Calculated properties

formula & case & theory & remark & IR band intensity per simulation cell (electric field along the surface normal) [km/mol] \\
\hline
SiO$_2$(101) (α-cristobalite, 4.9 single silanols/nm²) & band of the symmetric C-H stretch of CH3 bonded to two Al (one mode per cell) at the reacting site after the step O-SiMe3* + Al2Me6 → O-Al2Me5* + SiMe4 (earlier: SiMe3(NMe2) binds at O-H and loses NMe2 as HNMe2), supercell cross-section 1.6 nm² & r²SCAN+rVV10 & not checked against measurements; the product may have lower forms & 1.7 \\
Si(110) slab with H atoms on the remaining surface sites & band of the symmetric Si-H stretch of SiH3 bonded to Si (one mode per cell) at the reacting site after the step Si2H6(g) → SiH3* + SiH3* (at two bonded surface atoms (bare Si and bare Ge)), supercell cross-section 1.3 nm² & rev-vdW-DF2 & not checked against measurements; the product may have lower forms & 5.9 \\